DFT results

With VASP (PBE), we obtain for Pd/Pd(100) at +2% strain, 450 K and 0.1 ML/s an adatom diffusion barrier on a flat terrace of 0.761 eV, a log₁₀(N_isl/cm⁻²) of 12.50, a bare area fraction of the seed at θ = 1 ML of 27.9 % and an atoms exchanged into the seed of 0.0 %.
Calculations on Cu deposited on strained Pd(100) (ε = −2%) at 365 K with a flux of 0.5 ML/s with DFT (PBE) yield an adatom diffusion barrier on a flat terrace of 0.634 eV and a downward interlayer diffusion barrier of 0.487 eV.